Calculated properties

Compound & Space group & Case & Functional & Remark & Result \\
\hline
ordered Ga0.5Al0.5N & Pmc21, No. 26 & electron carriers & PBEsol on HSE06 bands & - & multivalley density of states effective mass (300 K) 0.26 m₀; effective DOS N_eff (T = 300 K) 0.34 ×10¹⁹ per cm³; modelled thermopower at 300 K for a carrier density of 1 × 10¹⁸ cm⁻³ -290 uV/K; calculated maximum power factor S²σ at T = 300 K 16 μW/(cm K²); electronic contribution to the dielectric constant 4.60; total dielectric constant (electronic + ionic) 8.8 \\
ordered Sn0.25Ge0.75O2 & Immm, No. 71 & electron carriers & PBEsol on HSE06 bands & - & multivalley density of states effective mass (300 K) 0.26 m₀; effective DOS N_eff (T = 300 K) 0.33 ×10¹⁹ per cm³; modelled thermopower at 300 K for a carrier density of 1 × 10¹⁸ cm⁻³ -270 uV/K; calculated maximum power factor S²σ at T = 300 K 4.5 μW/(cm K²); electronic contribution to the dielectric constant 4.00; total dielectric constant (electronic + ionic) 16.1 \\
chalcopyrite ZnSiP2 & I-42d, No. 122 & electron carriers & PBEsol on HSE06 bands & - & multivalley density of states effective mass (300 K) 0.43 m₀; effective DOS N_eff (T = 300 K) 0.71 ×10¹⁹ per cm³; modelled thermopower at 300 K for a carrier density of 1 × 10¹⁸ cm⁻³ -340 uV/K; calculated maximum power factor S²σ at T = 300 K 23 μW/(cm K²); electronic contribution to the dielectric constant 9.40; total dielectric constant (electronic + ionic) 11.1 \\
scheelite SrWO4 & - & hole transport & PBEsol on HSE06 bands + spin-orbit coupling & The power factor isn't converged with the carriers' mesh of wavevectors; At their thermal speed the carriers would travel less than 0.5 nm between collisions, so transport in bands, which the calculation assumes, doesn't hold & multivalley density of states effective mass (300 K) 3.7 m₀; effective DOS N_eff (T = 300 K) 18 ×10¹⁹ per cm³; modelled thermopower at 300 K for a carrier density of 1 × 10¹⁸ cm⁻³ 630 uV/K; electronic contribution to the dielectric constant 3.20; total dielectric constant (electronic + ionic) 9.3; high-energy cut-off of the phonon spectrum 114 meV \\
MgO2 & Pa-3 & holes & PBEsol on HSE06 bands & The power factor isn't converged with the carriers' mesh of wavevectors; At their thermal speed the carriers would travel less than 0.5 nm between collisions, so transport in bands, which the calculation assumes, doesn't hold & multivalley density of states effective mass (300 K) 8.7 m₀; effective DOS N_eff (T = 300 K) 65 ×10¹⁹ per cm³; modelled thermopower at 300 K for a carrier density of 1 × 10¹⁸ cm⁻³ 710 uV/K; calculated maximum power factor S²σ at T = 300 K 7.7 μW/(cm K²); electronic contribution to the dielectric constant 2.70; total dielectric constant (electronic + ionic) 6.2 \\
polar orthorhombic HfO2 & Pca21, No. 29 & electron carriers & PBEsol on HSE06 bands + spin-orbit coupling & - & multivalley density of states effective mass (300 K) 4.3 m₀; effective DOS N_eff (T = 300 K) 22 ×10¹⁹ per cm³; modelled thermopower at 300 K for a carrier density of 1 × 10¹⁸ cm⁻³ -610 uV/K; calculated maximum power factor S²σ at T = 300 K 6.6 μW/(cm K²); electronic contribution to the dielectric constant 4.40; total dielectric constant (electronic + ionic) 23.4 \\
ordered ZnSe0.875S0.125 & F-43m, No. 216 & electron carriers & PBEsol on HSE06 bands & - & multivalley density of states effective mass (300 K) 0.14 m₀; effective DOS N_eff (T = 300 K) 0.14 ×10¹⁹ per cm³; modelled thermopower at 300 K for a carrier density of 1 × 10¹⁸ cm⁻³ -220 uV/K; calculated maximum power factor S²σ at T = 300 K 5.1 μW/(cm K²); electronic contribution to the dielectric constant 6.00; total dielectric constant (electronic + ionic) 9.2 \\
ordered In0.25Al0.75As & P-43m, No. 215 & hole transport & PBEsol on HSE06 bands + spin-orbit coupling & - & multivalley density of states effective mass (300 K) 1.0 m₀; effective DOS N_eff (T = 300 K) 2.6 ×10¹⁹ per cm³; modelled thermopower at 300 K for a carrier density of 1 × 10¹⁸ cm⁻³ 440 uV/K; calculated maximum power factor S²σ at T = 300 K 17 μW/(cm K²); electronic contribution to the dielectric constant 8.80; total dielectric constant (electronic + ionic) 11.0 \\
InSiTe3 & P-31m & holes & PBEsol on HSE06 bands + spin-orbit coupling & - & multivalley density of states effective mass (300 K) 0.36 m₀; effective DOS N_eff (T = 300 K) 0.55 ×10¹⁹ per cm³; modelled thermopower at 300 K for a carrier density of 1 × 10¹⁸ cm⁻³ 350 uV/K; calculated maximum power factor S²σ at T = 300 K 9.5 μW/(cm K²); electronic contribution to the dielectric constant 11.8; total dielectric constant (electronic + ionic) 19.0 \\
MgAl2O4 spinel & Fd-3m & electrons & PBEsol on HSE06 bands & - & multivalley density of states effective mass (300 K) 0.39 m₀; effective DOS N_eff (T = 300 K) 0.61 ×10¹⁹ per cm³; modelled thermopower at 300 K for a carrier density of 1 × 10¹⁸ cm⁻³ -320 uV/K; calculated maximum power factor S²σ at T = 300 K 8.7 μW/(cm K²); electronic contribution to the dielectric constant 2.80; total dielectric constant (electronic + ionic) 7.7 \\
β-Si3N4 & - & hole transport & PBEsol on HSE06 bands & The power factor isn't converged with the carriers' mesh of wavevectors & multivalley density of states effective mass (300 K) 1.7 m₀; effective DOS N_eff (T = 300 K) 5.4 ×10¹⁹ per cm³; modelled thermopower at 300 K for a carrier density of 1 × 10¹⁸ cm⁻³ 500 uV/K; calculated maximum power factor S²σ at T = 300 K 27 μW/(cm K²); electronic contribution to the dielectric constant 3.80; total dielectric constant (electronic + ionic) 7.7 \\
In4AsP3 & P-43m & holes & PBEsol on HSE06 bands + spin-orbit coupling & - & multivalley density of states effective mass (300 K) 0.78 m₀; effective DOS N_eff (T = 300 K) 1.7 ×10¹⁹ per cm³; modelled thermopower at 300 K for a carrier density of 1 × 10¹⁸ cm⁻³ 420 uV/K; calculated maximum power factor S²σ at T = 300 K 21 μW/(cm K²); electronic contribution to the dielectric constant 10.1; total dielectric constant (electronic + ionic) 13.0 \\
GaAl3P4 & P-43m & electrons & PBEsol on HSE06 bands & - & multivalley density of states effective mass (300 K) 1.1 m₀; effective DOS N_eff (T = 300 K) 2.9 ×10¹⁹ per cm³; modelled thermopower at 300 K for a carrier density of 1 × 10¹⁸ cm⁻³ -440 uV/K; calculated maximum power factor S²σ at T = 300 K 30 μW/(cm K²); electronic contribution to the dielectric constant 7.80; total dielectric constant (electronic + ionic) 10.0 \\
rutile MgF2 & - & electron carriers & PBEsol on HSE06 bands & - & multivalley density of states effective mass (300 K) 0.53 m₀; effective DOS N_eff (T = 300 K) 0.98 ×10¹⁹ per cm³; modelled thermopower at 300 K for a carrier density of 1 × 10¹⁸ cm⁻³ -360 uV/K; calculated maximum power factor S²σ at T = 300 K 2.1 μW/(cm K²); electronic contribution to the dielectric constant 1.90; total dielectric constant (electronic + ionic) 5.3 \\
ZrMo2O8 & C2/m, No. 12 & electron carriers & PBEsol on HSE06 bands + spin-orbit coupling & - & multivalley density of states effective mass (300 K) 1.2 m₀; effective DOS N_eff (T = 300 K) 3.4 ×10¹⁹ per cm³; modelled thermopower at 300 K for a carrier density of 1 × 10¹⁸ cm⁻³ -480 uV/K; calculated maximum power factor S²σ at T = 300 K 3.5 μW/(cm K²); electronic contribution to the dielectric constant 4.00; total dielectric constant (electronic + ionic) 18.8 \\
ZrO2 & P42/nmc, No. 137 & electron carriers & PBEsol on HSE06 bands & - & multivalley density of states effective mass (300 K) 0.94 m₀; effective DOS N_eff (T = 300 K) 2.3 ×10¹⁹ per cm³; modelled thermopower at 300 K for a carrier density of 1 × 10¹⁸ cm⁻³ -440 uV/K; calculated maximum power factor S²σ at T = 300 K 3.6 μW/(cm K²); electronic contribution to the dielectric constant 4.80; total dielectric constant (electronic + ionic) 68.5 \\
GeS2 & I-42d & holes & PBEsol on HSE06 bands + spin-orbit coupling & The power factor isn't converged with the carriers' mesh of wavevectors & multivalley density of states effective mass (300 K) 0.94 m₀; effective DOS N_eff (T = 300 K) 2.3 ×10¹⁹ per cm³; modelled thermopower at 300 K for a carrier density of 1 × 10¹⁸ cm⁻³ 450 uV/K; calculated maximum power factor S²σ at T = 300 K 3.7 μW/(cm K²); electronic contribution to the dielectric constant 5.10; total dielectric constant (electronic + ionic) 8.2 \\
gahnite (ZnAl2O4) & - & hole transport & PBEsol on HSE06 bands & - & multivalley density of states effective mass (300 K) 7.9 m₀; effective DOS N_eff (T = 300 K) 56 ×10¹⁹ per cm³; modelled thermopower at 300 K for a carrier density of 1 × 10¹⁸ cm⁻³ 690 uV/K; calculated maximum power factor S²σ at T = 300 K 28 μW/(cm K²); electronic contribution to the dielectric constant 3.10; total dielectric constant (electronic + ionic) 8.4 \\
hexagonal GaTe & - & electron carriers & PBEsol on HSE06 bands + spin-orbit coupling & - & multivalley density of states effective mass (300 K) 0.60 m₀; effective DOS N_eff (T = 300 K) 1.2 ×10¹⁹ per cm³; modelled thermopower at 300 K for a carrier density of 1 × 10¹⁸ cm⁻³ -380 uV/K; calculated maximum power factor S²σ at T = 300 K 16 μW/(cm K²); electronic contribution to the dielectric constant 8.50; total dielectric constant (electronic + ionic) 10.3 \\
SrCu2O2 & I41/amd, No. 141 & electron carriers & PBEsol on HSE06 bands + spin-orbit coupling & - & multivalley density of states effective mass (300 K) 0.30 m₀; effective DOS N_eff (T = 300 K) 0.41 ×10¹⁹ per cm³; modelled thermopower at 300 K for a carrier density of 1 × 10¹⁸ cm⁻³ -320 uV/K; calculated maximum power factor S²σ at T = 300 K 3.8 μW/(cm K²); electronic contribution to the dielectric constant 5.10; total dielectric constant (electronic + ionic) 14.4 \\
alpha-Ga2O3 & R-3c, No. 167 & electron carriers & PBEsol on HSE06 bands & - & multivalley density of states effective mass (300 K) 0.26 m₀; effective DOS N_eff (T = 300 K) 0.33 ×10¹⁹ per cm³; modelled thermopower at 300 K for a carrier density of 1 × 10¹⁸ cm⁻³ -270 uV/K; calculated maximum power factor S²σ at T = 300 K 5.8 μW/(cm K²); electronic contribution to the dielectric constant 3.90; total dielectric constant (electronic + ionic) 14.5 \\
hexagonal CdSe & - & electron carriers & PBEsol on HSE06 bands + spin-orbit coupling & - & multivalley density of states effective mass (300 K) 0.12 m₀; effective DOS N_eff (T = 300 K) 0.098 ×10¹⁹ per cm³; modelled thermopower at 300 K for a carrier density of 1 × 10¹⁸ cm⁻³ -200 uV/K; calculated maximum power factor S²σ at T = 300 K 6.8 μW/(cm K²); electronic contribution to the dielectric constant 6.30; total dielectric constant (electronic + ionic) 9.7 \\
AlN & - & hole transport & PBEsol on HSE06 bands + spin-orbit coupling & - & multivalley density of states effective mass (300 K) 1.7 m₀; effective DOS N_eff (T = 300 K) 5.4 ×10¹⁹ per cm³; modelled thermopower at 300 K for a carrier density of 1 × 10¹⁸ cm⁻³ 530 uV/K; calculated maximum power factor S²σ at T = 300 K 20 μW/(cm K²); electronic contribution to the dielectric constant 4.00; total dielectric constant (electronic + ionic) 7.9 \\
delafossite CuInO2 & - & hole transport & PBEsol on HSE06 bands & The power factor isn't converged with the carriers' mesh of wavevectors & multivalley density of states effective mass (300 K) 9.6 m₀; effective DOS N_eff (T = 300 K) 75 ×10¹⁹ per cm³; modelled thermopower at 300 K for a carrier density of 1 × 10¹⁸ cm⁻³ 700 uV/K; calculated maximum power factor S²σ at T = 300 K 21 μW/(cm K²); electronic contribution to the dielectric constant 4.80; total dielectric constant (electronic + ionic) 8.2 \\
HfZrO4 & P-1 & electrons & PBEsol on HSE06 bands & - & multivalley density of states effective mass (300 K) 2.0 m₀; effective DOS N_eff (T = 300 K) 7.2 ×10¹⁹ per cm³; modelled thermopower at 300 K for a carrier density of 1 × 10¹⁸ cm⁻³ -520 uV/K; calculated maximum power factor S²σ at T = 300 K 5.3 μW/(cm K²); electronic contribution to the dielectric constant 4.40; total dielectric constant (electronic + ionic) 19.7 \\
CuAu-ordered In0.5Ga0.5P & P-4m2, No. 115 & electron carriers & PBEsol on HSE06 bands & - & multivalley density of states effective mass (300 K) 0.12 m₀; effective DOS N_eff (T = 300 K) 0.10 ×10¹⁹ per cm³; modelled thermopower at 300 K for a carrier density of 1 × 10¹⁸ cm⁻³ -180 uV/K; calculated maximum power factor S²σ at T = 300 K 13 μW/(cm K²); electronic contribution to the dielectric constant 9.20; total dielectric constant (electronic + ionic) 11.8 \\
In7AlP8 & F-43m & electrons & PBEsol on HSE06 bands & - & multivalley density of states effective mass (300 K) 0.11 m₀; effective DOS N_eff (T = 300 K) 0.092 ×10¹⁹ per cm³; modelled thermopower at 300 K for a carrier density of 1 × 10¹⁸ cm⁻³ -170 uV/K; calculated maximum power factor S²σ at T = 300 K 13 μW/(cm K²); electronic contribution to the dielectric constant 9.00; total dielectric constant (electronic + ionic) 11.8 \\
AgCd2GaSe4 & I-42m, No. 121 & electron carriers & PBEsol on HSE06 bands & - & multivalley density of states effective mass (300 K) 0.12 m₀; effective DOS N_eff (T = 300 K) 0.10 ×10¹⁹ per cm³; modelled thermopower at 300 K for a carrier density of 1 × 10¹⁸ cm⁻³ -210 uV/K; calculated maximum power factor S²σ at T = 300 K 7.8 μW/(cm K²); electronic contribution to the dielectric constant 6.70; total dielectric constant (electronic + ionic) 10.0 \\
ordered Cd0.125Zn0.875Se & F-43m, No. 216 & electron carriers & PBEsol on HSE06 bands & - & multivalley density of states effective mass (300 K) 0.13 m₀; effective DOS N_eff (T = 300 K) 0.12 ×10¹⁹ per cm³; modelled thermopower at 300 K for a carrier density of 1 × 10¹⁸ cm⁻³ -210 uV/K; calculated maximum power factor S²σ at T = 300 K 5.3 μW/(cm K²); electronic contribution to the dielectric constant 6.20; total dielectric constant (electronic + ionic) 9.4 \\
ordered ZnTe0.25Se0.75 & P-43m, No. 215 & hole transport & PBEsol on HSE06 bands + spin-orbit coupling & - & multivalley density of states effective mass (300 K) 0.90 m₀; effective DOS N_eff (T = 300 K) 2.1 ×10¹⁹ per cm³; modelled thermopower at 300 K for a carrier density of 1 × 10¹⁸ cm⁻³ 440 uV/K; calculated maximum power factor S²σ at T = 300 K 11 μW/(cm K²); electronic contribution to the dielectric constant 6.60; total dielectric constant (electronic + ionic) 9.5 \\